[r²SCAN] LiSr3NbO6 (space group R-3c, rhombohedral): highest LO frequency of the IR-active modes = 686 cm-1
[r²SCAN] ZnTaO3F (space group P-1, triclinic): highest LO frequency of the IR-active modes = 1015 cm-1
[r²SCAN] Ba3Ca2Si2N6 (space group C2/c): highest LO frequency of the IR-active modes = 868 cm-1
[r2SCAN and r2SCAN+rVV10] C7H3N2O6Rb (space group C2/c, monoclinic): highest LO frequency of the IR-active modes = 3220 cm-1